DFT results

Calculations on the Ti-Ni compound Ti₄Ni₃ [R-3] with r2SCAN yield an electrons per atom (filled shells, Ti 3d) of 3.0, a band centre from the Fermi level (filled shells, Ti 3d) of -1.85 eV, an electrons per atom (filled shells, Ni 3d) of 8.8 and a band centre from the Fermi level (filled shells, Ni 3d) of -2.45 eV. Calculations on mercury ruthenium fluoride (HgRuF₆) [P-1] with r2SCAN yield a net magnetic moment of 0.25 μB/atom. With r2SCAN, we obtain for the Mg-Fe compound MgFe₅ [F-43m] an interband ε2 (0.5 eV) of 111, an interband ε2 (0.75 eV) of 41, an interband ε2 (1 eV) of 29, an interband ε2 (1.25 eV) of 23, an interband ε2 (1.5 eV) of 21 and an interband ε2 (2 eV) of 19. Calculations on Hf2WMn3 [R-3m] with r2SCAN yield a volume of 15.5 Å³/atom. With r2SCAN, we obtain for magnesium gallium fluoride (MgGaF₅) [Immm] a formation energy of -3.23 eV/atom. Calculations on scandium iron boride (Sc₂FeB₆) [Pbam] with r2SCAN yield a unscreened plasma energy of free electrons of 1.92 eV, a least unscreened plasma energy over polarisations of 1.64 eV, a lowest plasmon of 21.74 eV, a sunlight absorbed by an opaque piece of 51 %, a daylight through a 10 nm film of 24 % and a width of hyperbolic range of 0.00 eV. Calculations on Zn₃AuPtRhZr₃ [P-6] with r2SCAN yield a field gradient Vzz (Zn) of 2.74 ×10²¹ V/m², a field gradient's asymmetry (Zn) of 0.80, a quadrupole coupling size (Zn) of 8.08 MHz and a highest NQR line (Zn) of 2.21 MHz. Calculations on the Nb-Pd-Zn compound NbPd₁₄Zn [P4/mmm] with r2SCAN yield an absorption of a small sphere in water (400 to 700 nm) of 13 μm²/μm³ and an absorption of a small sphere in water (700 to 1350 nm) of 3.1 μm²/μm³. With r2SCAN, we obtain for the Ta-Nb-V-Mo compound TaNbVMo [Imm2] a states at the Fermi level of 0.96 per eV per atom. With r2SCAN, we obtain for Ta5Ru6In [P2/m] a colour CIELAB (L*) of 78, a colour CIELAB (a*) of 0.00, a colour CIELAB (b*) of -1 and a colour CIELAB (C*) of 1. Calculations on ordered Mg₀.₅Zn₀.₅Te [Cm] with r²SCAN+rVV10 yield an electron mass (along b) of 0.17 m_e, an electron mass (at 14° from a) of 0.18 m_e and an electron mass (at 14° from the normal to the ab plane) of 0.25 m_e. With r2SCAN, we obtain for Zr2Fe3Al [P63/mmc] an electrons per atom (filled shells, Zr 4d) of 3.2, a band centre from the Fermi level (filled shells, Zr 4d) of -2.06 eV, an electrons per atom (filled shells, Fe 3d) of 6.8, a band centre from the Fermi level (filled shells, Fe 3d) of -2.36 eV, an electrons per atom (filled shells, Al 3p) of 2.6 and a band centre from the Fermi level (filled shells, Al 3p) of -2.84 eV. With r2SCAN, we obtain for the Pd-Au-Sn compound Pd₁₂Au₃Sn [P4/mmm] a mean interband ε2 from 800 to 2500 nm of 43. With r2SCAN, we obtain for palladium platinum indium germanide (PdPt₄InGe) [P4/mmm] a computed band gap with spin-orbit coupling of 0.00 eV. Calculations on La4IrAu [P21/m] with r2SCAN yield a permittivity at 633 nm (ε1) of -9.6 and a permittivity at 633 nm (ε2) of 14. With r2SCAN, we obtain for Au4Zn3 [I4/mmm] a mean interband ε2 from 800 to 2500 nm of 46.